{"formula": "a-Hf₂₀.₈Ta₈Zr₃.₂O₆₈", "xc": "r2SCAN+rVV10", "remark": "a learned potential made the glass; this method failed its lab check; its conductivities tend to be low", "thermal conductivity (Allen-Feldman, 100 K) [W/mK]": 0.402, "thermal conductivity (Allen-Feldman, 150 K) [W/mK]": 0.554, "thermal conductivity (Allen-Feldman, 200 K) [W/mK]": 0.671, "thermal conductivity (Allen-Feldman, 250 K) [W/mK]": 0.758, "thermal conductivity (Allen-Feldman, 400 K) [W/mK]": 0.902, "thermal conductivity (Allen-Feldman, 500 K) [W/mK]": 0.948}